[DFT-r2SCAN] MgZn₅ (No. 191): real part of the dielectric function at 633 nm = -11, imaginary part of the relative permittivity at 633 nm = 22
[DFT-r2SCAN] Ta₃V₈Ir (No. 160): real part of the dielectric function at 633 nm = 0.54, imaginary part of the relative permittivity at 633 nm = 36
[DFT-r2SCAN] Pd₆ZnSb (No. 123): real part of the dielectric function at 633 nm = -8.6, imaginary part of the relative permittivity at 633 nm = 27
[DFT-r2SCAN] LaIr (No. 63): real part of the dielectric function at 633 nm = 3.8, imaginary part of the relative permittivity at 633 nm = 34